Simulation summary

Within PBEsol+DMFT at 600 K with a fixed double counting, paramagnetic, orthorhombic Sc₂Mn₃Fe (space group Cmcm) (double counting: fixed, bands: pbesol, kelvin: 600) is found to have a band gap of the paramagnetic state from DMFT of 0.0 eV, a largest long-lived local moment of the paramagnet along a single axis from dynamical mean-field theory of 2.12 μB and a maximum instantaneous local moment along a single axis (DMFT) of 2.85 μB.
Within r2SCAN+DMFT at 600 K with a fixed double counting, paramagnetic, Fe4C (space group P6122) (double counting: fixed, kelvin: 600) is found to have a band gap of the paramagnetic state from DMFT of 0.0 eV.
rhombohedral TiMo₆Mn (space group R3̄m) (j: 0.9, double counting: fixed, kelvin: 600) was studied in PBEsol+DMFT at 600 K with J = 0.9 eV and a fixed double counting, paramagnetic, where its band gap of the paramagnetic state from DMFT equals 0.0 eV, its DMFT mass enhancement equals 2.00, its DMFT electronic specific heat coefficient per formula unit equals 28.7 mJ/(mol K²), its largest long-lived local moment of the paramagnet along a single axis from dynamical mean-field theory equals 1.80 μB and its maximum instantaneous local moment along a single axis (DMFT) equals 2.73 μB.
rhombohedral Hf₂Zr₂Mn₆InGa (space group R3̄m) was studied in r2SCAN+DMFT at 600 K with a fixed double counting, paramagnetic, where its band gap of the paramagnetic state from DMFT equals 0.0 eV, its DMFT local moment μ_loc (instantaneous) equals 2.56 μB and its long-time μ_loc (DMFT) equals 1.54 μB.